Calculations on the gas-phase formation of AlH$_{2}$(C$_{2}$H$_{5}$) and BH$_{2}$CH$_{2}$CH$_{3}$ from AlH(C$_{2}$H$_{5}$)$_{2}$ and BH$_{3}$ via ligand exchange with PW6B95-D3(BJ)//ωB97X-D3(BJ) (remark: not checked against measurements) yield a reaction enthalpy at 298 K of -22.2 kJ/mol.

With ωB97M-V//ωB97X-D3(BJ), we obtain for the gas-phase protolysis Pt(CH3)3Cp + N2H4 → Pt(NH2NH)(CH3)3 + CpH (remark: this method missed its lab check on transition metals' reaction enthalpies) a reaction enthalpy at 298 K of 138.6 kJ/mol, a Gibbs energy of reaction at 100 °C and 1 bar of 135.5 kJ/mol, a Gibbs energy of reaction at 200 °C and 1 bar of 134.2 kJ/mol, a Gibbs energy of reaction at 300 °C and 1 bar of 132.7 kJ/mol and a Gibbs energy of reaction at 400 °C and 1 bar of 131.1 kJ/mol.

With CCSD(T)//ωB97X-D3(BJ), we obtain for the gas-phase protolysis Ti(N(CH3)2)2Cl2 + HCOOH → Ti(N(CH3)2)(HCOO)Cl2 + HN(CH3)2 (remark: the same calculation in ωB97M-V missed its lab check on transition metals' reaction enthalpies) a reaction enthalpy at 298 K of -36.4 kJ/mol.

With CCSD(T)//ωB97X-D3(BJ), we obtain for the gas-phase oxidative addition of HBr to Pt(CH$_{3}$)$_{2}$ to form PtH(CH$_{3}$)$_{2}$Br (remark: the same calculation in ωB97M-V missed its lab check on transition metals' reaction enthalpies; the path may end in a higher isomer of the product) a reaction enthalpy at 298 K of -121.7 kJ/mol.

Calculations on the gas-phase ligand exchange NiHCl + AlH3 → NiH2 + AlH2Cl with PBE0-D3(BJ)//ωB97X-D3(BJ) (remark: not checked against measurements; a ground state's spin is unsure) yield a reaction enthalpy at 298 K of -12.9 kJ/mol.

Calculations on the gas-phase abstraction reaction of O atoms with Ta(CH$_{3}$)$_{3}$Cl$_{2}$ to give Ta(CH$_{2}$)(CH$_{3}$)$_{2}$Cl$_{2}$ and OH with PW6B95-D3(BJ)//ωB97X-D3(BJ) (remark: the same calculation in ωB97M-V missed its lab check on transition metals' reaction enthalpies) yield a reaction enthalpy at 298 K of -24.7 kJ/mol.

Calculations on the gas-phase oxidative addition CoH(PF3)3 + CH3CH2I → CoH(C2H5)I(PF3)3 with PBE0-D3(BJ)//ωB97X-D3(BJ) (remark: the same calculation in ωB97M-V missed its lab check on transition metals' reaction enthalpies; a species has a lower, rearranged form; the path may end in a higher isomer of the product; a species is a high-lying singlet, not what would really form) yield a reaction enthalpy at 298 K of -112.8 kJ/mol.

Calculations on the gas-phase reaction MoH2Cp2 + Si(OCH3)(OSiH3)3 → MoH2(CH3O)Cp + Si(OSiH3)3(cyclo[CHCHCHCHCH]) (second reactant: a molecular model of a methoxy group; surface modeled: silica) with PW6B95-D3(BJ)//ωB97X-D3(BJ) (remark: not checked against measurements) yield a reaction enthalpy at 298 K of 232.6 kJ/mol.

Calculations on the gas-phase protolysis Cu(dmap)2 + H2O2 → Cu(dmap)(OOH) + Hdmap (Hdmap: 1-dimethylamino-2-propanol, dmap: 1-dimethylamino-2-propoxide) with PBE0-D3(BJ)//ωB97X-D3(BJ) (remark: the same calculation in ωB97M-V missed its lab check on transition metals' reaction enthalpies) yield a reaction enthalpy at 298 K of 62.6 kJ/mol.

Calculations on the gas-phase reaction Hf(CH3)2Cp2 + Si(OH)3(Si(OH)3) → Hf(Si(OH)3)(CH3)2Cp + Si(OH)3(cyclo[CHCHCHCHCH]) (second reactant: a molecular model of an oxygen vacancy, which is an Si-Si bond; surface modeled: silica) with PW6B95-D3(BJ)//ωB97X-D3(BJ) (remark: not checked against measurements; the new group bends back onto the metal, which a surface may not allow) yield a reaction enthalpy at 298 K of 165.6 kJ/mol.

Calculations on the gas-phase insertion In(CH3)3 + GeH2 → In(GeH2CH3)(CH3)2 with PW6B95-D3(BJ)//ωB97X-D3(BJ) yield a reaction enthalpy at 298 K of -207.9 kJ/mol.

Calculations on the gas-phase protolysis Rh(CH2CHCH2)3 + HBr → Rh(CH2CHCH2)2Br + CH3CHCH2 with ωB97M-V//ωB97X-D3(BJ) (remark: this method missed its lab check on transition metals' reaction enthalpies) yield a reaction enthalpy at 298 K of -64.2 kJ/mol, a Gibbs energy of reaction at 100 °C and 1 bar of -84.5 kJ/mol, a Gibbs energy of reaction at 200 °C and 1 bar of -89.2 kJ/mol, a Gibbs energy of reaction at 300 °C and 1 bar of -93.5 kJ/mol and a Gibbs energy of reaction at 400 °C and 1 bar of -97.6 kJ/mol.

Calculations on the gas-phase formation of TaH$_{4}$(CH$_{3}$O) and SiH$_{3}$OCH$_{3}$ from TaH$_{3}$(CH$_{3}$O)$_{2}$ and SiH$_{4}$ via ligand exchange with ωB97M-V//ωB97X-D3(BJ) (remark: not checked against measurements) yield a reaction enthalpy at 298 K of 124.2 kJ/mol, a Gibbs energy of reaction at 100 °C and 1 bar of 113.8 kJ/mol, a Gibbs energy of reaction at 200 °C and 1 bar of 110.1 kJ/mol, a Gibbs energy of reaction at 300 °C and 1 bar of 106.2 kJ/mol and a Gibbs energy of reaction at 400 °C and 1 bar of 102.1 kJ/mol.

Calculations on the gas-phase abstraction Al(CH3CH(CH3)O)(CH3)2 + NH2 → Al(CH3CH(CH3)O)(CH2)(CH3) + NH3 with PBE0-D3(BJ)//ωB97X-D3(BJ) yield a reaction enthalpy at 298 K of -32.1 kJ/mol.

With PW6B95-D3(BJ)//ωB97X-D3(BJ), we obtain for the gas-phase formation of GeH$_{3}$Cl and TiHCl$_{3}$ from GeH$_{4}$ and TiCl$_{4}$ via ligand exchange (remark: not checked against measurements) a reaction enthalpy at 298 K of 106.8 kJ/mol.

Calculations on the gas-phase formation of Ti(CH$_{3}$)$_{3}$Br and Al(CH$_{3}$)$_{2}$Br from Ti(CH$_{3}$)$_{2}$Br$_{2}$ and Al(CH$_{3}$)$_{3}$ via ligand exchange with ωB97M-V//ωB97X-D3(BJ) (remark: not checked against measurements) yield a reaction enthalpy at 298 K of 15.3 kJ/mol, a Gibbs energy of reaction at 100 °C and 1 bar of 9.0 kJ/mol, a Gibbs energy of reaction at 200 °C and 1 bar of 7.4 kJ/mol, a Gibbs energy of reaction at 300 °C and 1 bar of 5.8 kJ/mol and a Gibbs energy of reaction at 400 °C and 1 bar of 4.2 kJ/mol.